Computed values

RbBi3O4F2 [Amm2]; r²SCAN; calculated E_gap: 3.11 eV
Ag₂Se (disilver selenide) [Pnma, #62]; HSE06; calculated E_gap: 0.28 eV [observed: Ag2Se (P212121): band gap 0.08 eV (293 K)]
LiSr₂RhH₄ [I4/mmm, #139]; r²SCAN; calculated E_gap: 0.00 eV
VF₂ (vanadium difluoride) [Pbcn, #60]; r²SCAN+U; calculated E_gap: 2.70 eV
GeAsSe [Pnna, #52]; HSEsol; calculated E_gap: 2.36 eV
BaSrHf₂O₆ [I-42m, #121]; PBE; calculated E_gap: 3.93 eV
PtS [P42/mmc]; HSEsol; calculated E_gap: 1.65 eV [observed: band gap 0.64 eV (tetragonal, B17, polycrystal, thermal gap, p-type)]
BaLu₂SnO₆ [R3, #146]; HSE06; calculated E_gap: 5.14 eV
NaZn4As3 [R-3m]; r²SCAN; calculated E_gap: 0.40 eV
SrHg(SeO₃)₂ [P2₁/c, #14]; HSE06; calculated E_gap: 4.69 eV
ordered Ge₀.₂Si₀.₈ [I4₁/a, #88]; HSE06; calculated E_gap: 1.11 eV [observed: Ge0.2Si0.8 (alloy, amorphous): optical gap 1.62 eV (film, hydrogenated (a-Si1-xGex:H), glow discharge)]
Na₃Li₅Fe₄O₁₂ [C2, #5]; r²SCAN+U; calculated E_gap: 0.73 eV
Ba2NH [R-3m]; GW (G₀W₀@HSE06); calculated E_gap: 2.43 eV
AgScSe₂ [P-3m1, #164]; HSEsol; calculated E_gap: 1.36 eV
SrCa₄Mg₄In [P4/m, #83]; r²SCAN; calculated E_gap: 0.00 eV
Ca₃PbSe₄ [P4/mmm, #123]; HSE06; calculated E_gap: 1.50 eV